Q: What does transition-state theory on HSE06-D3(BJ)//r2SCAN+rVV10 give for MoF6 adsorbed on a full inhibitor layer of bis(dimethylamino)dimethylsilane (bound by SiMe2(NMe2)2 + H* → SiC4H12N* + C2H7N; 2.1 per nm²) on non-crystalline SiO2 with 4.1 surface OH groups per square nanometer (1.45 nm² cell, gas at 10 Pa) (remark: not checked against measurements; its electronic state is in doubt; one patch of a glass that a learned potential made; the slab has a lower form; with estimated vibrations)?
A: The log10 of the equilibrium site occupancy (fraction of sites) by the intact molecule at 400 °C, neglecting reactions is -8.5.